Computed values

| formula | symmetry | functional | theoretical max. energy gap near E_F [eV] | theoretical energy separation between the highest filled and lowest empty states [eV] |
|---|---|---|---|---|
| InGa2AlO6 | Cm | HSE06@PBE | 3.792 | 3.792 |
| GeSi7 | P3m1 | HSE06 | 0.972 | 0.972 |